A surface Al atom (bonded to 3 O, and to Cl of the adsorbate; 0.3 Å above the adsorbate-free surface's top heavy atom) beside reacted SiCl4 (split into Cl3Si (on Al and O) and Cl (on Al)) on Al₂O₃(0001) (α phase, clean surface) (adsorbed at a surface density of 0.73 × 10¹⁴ per cm²) was studied in PBEsol ΔSCF on r²SCAN+rVV10 geometries (remark: its lab check passed, but had no case like this; its calibration, in a metal, may not carry over; other products may be lower), where its BE(Al 2p3/2) relative to E_vac of the surface prior to adsorption (single-line experimental calibration) equals 78.78 eV.